At the PBEsol level, the (11-20) hexagonal HfB2 surface (9.4 Å film) shows a mean distance to the nearest neighbour of 2.000 Å, a distance between the film's outermost nuclei of 7.932 Å and a shortest distance between two atoms of 1.727 Å.

At the PBEsol level, the (11-20) surface of Al2CS (space group R3m) (6.8 Å film) shows a mean distance to the nearest neighbour of 1.946 Å, a distance between the film's outermost nuclei of 5.774 Å and a shortest distance between two atoms of 1.705 Å.

According to PBE, the (11-20) Zr2Hf2N3 surface (space group R3m, rhombohedral) (4.8 Å film) has a mean distance to the nearest neighbour of 2.111 Å, a distance between the film's outermost nuclei of 3.222 Å and a shortest distance between two atoms of 2.009 Å.

At the PBEsol level, the (11-20) ordered Hg0.5Zn0.5Te surface (space group R3m, rhombohedral) (4.4 Å film) shows a mean distance to the nearest neighbour of 2.615 Å, a distance between the film's outermost nuclei of 2.926 Å and a shortest distance between two atoms of 2.559 Å.

At the LDA level, the (0 1 0) CuSrBaO3 surface (space group Imm2, orthorhombic) (6.0 Å film) shows a mean distance to the nearest neighbour of 2.100 Å, a distance between the film's outermost nuclei of 3.945 Å and a shortest distance between two atoms of 1.855 Å.

According to PBE, the (11-20) ordered Cd0.5Zn0.5O surface (space group P3m1, trigonal) (3.4 Å film) has a mean distance to the nearest neighbour of 1.938 Å, a distance between the film's outermost nuclei of 1.723 Å and a shortest distance between two atoms of 1.884 Å.

According to PBEsol, the (1 0 0) Cu3KS2 surface (space group C2/m, monoclinic) (6.6 Å film) has a mean distance to the nearest neighbour of 2.343 Å, a distance between the film's outermost nuclei of 5.547 Å and a shortest distance between two atoms of 2.202 Å.

According to PBE, the (110) surface of ScYN2 (space group P4/mmm) (9.5 Å film) has a mean distance to the nearest neighbour of 2.251 Å, a distance between the film's outermost nuclei of 7.198 Å and a shortest distance between two atoms of 2.134 Å.

At the PBEsol level, the (0 0 1) orthorhombic FeTe2 surface (7.7 Å film) shows a mean distance to the nearest neighbour of 2.428 Å, a distance between the film's outermost nuclei of 5.735 Å and a shortest distance between two atoms of 2.403 Å.

According to PBE, the (100) surface of Ge4S3Se5 (space group C2) (15.3 Å film) has a mean distance to the nearest neighbour of 2.315 Å, a distance between the film's outermost nuclei of 15.40 Å and a shortest distance between two atoms of 2.228 Å.

According to PBE, the (0 1 0) AlGaInP3 surface (space group Cm, monoclinic) (4.0 Å film) has a mean distance to the nearest neighbour of 2.345 Å, a distance between the film's outermost nuclei of 2.451 Å and a shortest distance between two atoms of 2.306 Å.

According to PBEsol, the (0 1 0) ZrGeO4 surface (space group Cmmm, orthorhombic) (10.0 Å film) has a mean distance to the nearest neighbour of 1.944 Å, a distance between the film's outermost nuclei of 9.173 Å and a shortest distance between two atoms of 1.850 Å.

According to PBEsol, the (10-10) InAlO3 surface (space group P63/mmc, hexagonal) (5.6 Å film) has a mean distance to the nearest neighbour of 1.894 Å, a distance between the film's outermost nuclei of 4.648 Å and a shortest distance between two atoms of 1.744 Å.

According to r2SCAN, the (11-20) WC-type TaN surface (8.8 Å film) has a mean distance to the nearest neighbour of 2.155 Å, a distance between the film's outermost nuclei of 7.183 Å and a shortest distance between two atoms of 2.058 Å.

At the PBE level, a (1 1 0) slab of galena (PbS) (space group Fm-3m, cubic) (6.4 Å film) shows a mean distance to the nearest neighbour of 2.921 Å, a distance between the film's outermost nuclei of 4.010 Å and a shortest distance between two atoms of 2.921 Å.

According to PBE, the (1 0 0) CrCuF4 surface (space group Cmmm, orthorhombic) (13.5 Å film) has a mean distance to the nearest neighbour of 1.969 Å, a distance between the film's outermost nuclei of 12.72 Å and a shortest distance between two atoms of 1.907 Å.

At the PBEsol level, the (11-20) surface of In2BAs3 (space group P3m1) (4.0 Å film) shows a mean distance to the nearest neighbour of 2.297 Å, a distance between the film's outermost nuclei of 2.951 Å and a shortest distance between two atoms of 1.997 Å.

At the PBE level, the (010) surface of Ti2SiTe6 (space group C2/m) (3.6 Å film) shows a mean distance to the nearest neighbour of 2.590 Å, a distance between the film's outermost nuclei of 2.869 Å and a shortest distance between two atoms of 2.547 Å.

At the rev-vdW-DF2 level, an atomically thin sheet of PbSiAsSb (space group R3m, rhombohedral) (1 layer) shows a mean distance to the nearest neighbour of 2.532 Å, a height between the outermost atoms of 4.948 Å and a lattice constant a of 4.122 Å.

According to PBEsol, the (1 1 0) Cu4OSe surface (space group P-43m, cubic) (6.6 Å film) has a mean distance to the nearest neighbour of 1.940 Å, a distance between the film's outermost nuclei of 4.302 Å and a shortest distance between two atoms of 1.861 Å.

According to PBE, the (10-10) CoRh surface (space group P63/mmc, hexagonal) (6.9 Å film) has a mean distance to the nearest neighbour of 2.521 Å, a distance between the film's outermost nuclei of 5.878 Å and a shortest distance between two atoms of 2.485 Å.

At the PBE level, the (10-10) wurtzite CuI surface (space group P63mc, hexagonal) (11.1 Å film) shows a mean distance to the nearest neighbour of 2.585 Å, a distance between the film's outermost nuclei of 8.971 Å and a shortest distance between two atoms of 2.521 Å.

According to PBE, the (001) surface of beta-FeB (space group Pnma) (8.0 Å film) has a mean distance to the nearest neighbour of 1.918 Å, a distance between the film's outermost nuclei of 7.010 Å and a shortest distance between two atoms of 1.664 Å.

According to rev-vdW-DF2, an atomically thin sheet of ZnGeSb2 (space group P-4m2, tetragonal) (2 layers) has a mean distance to the nearest neighbour of 2.780 Å, a height between the outermost atoms of 9.079 Å and a mean spacing of the layers of 5.466 Å.